PBEsol run on hexagonal V6As5P (No. 189) finished: volume = 14.4 Å³ per atom